Simulation summary

| compound | case | method | remark | quadrupole coupling C_Q of ¹⁷O [MHz] |
|---|---|---|---|---|
| amorphous indium gallium oxide with an atomic In:Ga ratio of 1:5 | O atom (bonded to 2 In and 1 Ga; 3.18 Å from the defect) at interstitial H (charge -1; as a hydroxyl; nearest metals Ga at 2.4 Å, Ga at 2.7 Å, In at 2.7 Å, Ga at 2.8 Å and In at 3.2 Å) | HSE06 on r²SCAN geometries | such values missed their lab check; a learned potential made the glass; it may ionize in a larger cell; metals trap two of the electrons, and in HSE06 such forms are almost never as stable as charge +1 | 4.81 |